crystal, case, method, remark, "ΔW_sep per antisite (Rice–Wang), antisite on the TiN fracture surface, negative if embrittling [eV]", change in the work of separation per unit area for an antisite atom on the TiN fracture surface [J m-2]
Mo-for-Si substitution at the CSL interface of tetragonal MoSi2(110) and TiN(111) (Ti-terminated), "one antisite atom per 0.71 nm², 4:9 coincidence of surface cells, 0.1° rotation, TiN strained by 0.9% and 0.6%", DFT (r2SCAN), "this method missed its lab check; an idealized interface, with no sites tried inside the TiN; the conductor would break within itself first", 1.66, 0.38